A neutral native tungsten interstitial (W$_{\mathrm{i}}$) in W$_{4}$STe$_{7}$ (space group Pm) (24-atom cell, from the pure elements) was studied in rVV10, where its energy of formation equals 3.54 eV. As substituting for Te in a sheet of WSTe (1 in 12) was studied in r2SCAN meta-GGA (remark: doubtful: the cells may be in different spin or electronic states, so their differences needn't come from the stated change), where its calculated largest energy gap near the Fermi level equals 1.218 eV and its calculated E$_{LUMO}$ − E$_{HOMO}$ equals 0.000 eV. Mg$_{2}$Sr$_{3}$BaSi$_{4}$O$_{14}$ (space group Cm) was studied in DFT (PBEsol), where its volume equals 14.1 Å³/atom. Within DFT (PBEsol), a thin film exposing the (110) face of AlAu$_{2}$ (about 8 Å thick, with In for the outermost Al) is found to have a ⟨d$_{NN}$⟩ of 2.571 Å, a vertical distance between the top and bottom atoms of 7.481 Å and a substituent–host NN distance in the slab of 2.715 Å. The (001) facet of barite-type TlO$_{4}$Cl (7.5 Å film) was studied in HSE06 hybrid DFT, where its calculated band-gap energy equals 6.38 eV. The (010) facet of chromium(III) oxide (space group Immm) (3.9 Å film) was studied in PBEsol+U (remark: not the ground state), where its ionisation energy equals 5.05 eV. Within HSE06 hybrid DFT, the (11$\bar{2}$0) facet of hafnium lead carbide MAX phase (8.3 Å film) is found to have an electronic density of states near the Fermi level (within about 0.2 eV) of 0.352 states/eV per atom. Within DFT-LDA, TiTa$_{2}$C$_{3}$ (space group Pmmm) is found to have an electronic density of states near the Fermi level (within about 0.4 eV) of 0.320 states/eV per atom. SnNiMg$_{14}$ (space group P$\bar{6}$m2) was studied in DFT (PBEsol), where its electronic density of states near the Fermi level (within about 0.4 eV) equals 0.384 states/eV per atom. Within HSE06 hybrid DFT, a thin film exposing the (0001) face of Ag$_{3}$Au$_{2}$ (about 12 Å thick ({111} on the underlying cubic axes)) is found to have an electronic density of states near the Fermi level (within about 0.2 eV) of 0.234 states/eV per atom. Pd$_{4}$Nb$_{4}$SiGe$_{3}$ (space group Pm) was studied in DFT (PBEsol), where its volume equals 15.4 Å³/atom. A sheet of PbMn2I6 (space group C2/m) (1 layer) was studied in PBEsol+DMFT, where its largest lasting magnetic moment of any d shell in the paramagnetic regime equals 4.881 μ_B and its largest equal-time local magnetic moment of any d shell equals 4.892 μ_B. C14 Laves phase V$_{2}$Ta was studied in HSE06 hybrid DFT, where its electronic density of states near the Fermi level (within about 0.4 eV) equals 0.687 states/eV per atom. Within HSE06 hybrid DFT, the (100) facet of Pd$_{2}$BaGeAs (space group I4/mmm) (6.6 Å film) (remark: doubtful) is found to have an electronic density of states near the Fermi level (within about 0.2 eV) of 0.373 states/eV per atom. Within PET-OMat-S (machine-learned potential), the (100) surface of Ag3AsSe4 (space group Pmn21) (11.9 Å film) is found to have a surface energy per unit area of 0.17 J m⁻². Within TM, the (100) surface of Cu2GeSeTe2 (space group Imm2) (8.5 Å film) is found to have an electron work function of 4.96 eV. The (001) surface of Sr3SiO (space group Pnma) (7.0 Å film) was studied in AM05, where its ionisation energy equals 0.71 eV. A neutral native arsenic interstitial (As$_{\mathrm{i}}$) in Cd$_{2}$Mg$_{2}$CsAs$_{3}$ (space group Pmmm) (32-atom cell) was studied in r²SCAN+rVV10 (remark: doubtful), where its total spin magnetic moment of the cell equals 0.337 μ_B and its max. atomic spin moment m$_{s}$ equals 0.065 μ_B. A thin film exposing the (10$\bar{1}$0) face of Ga$_{3}$CoZr$_{2}$ (about 9 Å thick (on the ordered crystal's own axes)) was studied in r2SCAN meta-GGA, where its electronic density of states near the Fermi level (within about 0.2 eV) equals 0.840 states/eV per atom. The neutral oxygen vacancy (VO) (2-fold site) in Cr$_{2}$AgScO$_{8}$ (space group I$\bar{4}$m2) (36-atom cell) was studied in DFT (PBEsol), where its calculated largest energy gap near the Fermi level equals 0.702 eV and its calculated E$_{LUMO}$ − E$_{HOMO}$ equals 0.025 eV. AlPt$_{4}$Sc$_{2}$Si$_{3}$ (space group P$\bar{4}$m2) was studied in r²SCAN+SOC, where its electronic density of states near the Fermi level (within about 0.4 eV) equals 0.475 states/eV per atom. Within DFT (PBEsol), the neutral palladium vacancy (VPd) in Ag$_{7}$Pd$_{2}$Ba$_{3}$ (space group C2/m) (36-atom cell) is found to have an electronic density of states near the Fermi level (within about 0.4 eV) of 0.457 states/eV per atom. Ni$_{2}$Hf$_{6}$CO (space group C2/m) was studied in HSE06 hybrid DFT (remark: doubtful: it includes the strain energy of another functional's geometry), where its ΔH$_{mix}$ relative to Hf$_{3}$NiC (Cmcm) and Hf$_{3}$NiO (Cmcm) equals -28.52 meV/atom. Within DFT (PBEsol), the (111) facet of Zn$_{2}$Ni$_{6}$N (space group Fm$\bar{3}$m) (8.3 Å film) is found to have an electronic density of states near the Fermi level (within about 0.2 eV) of 0.569 states/eV per atom.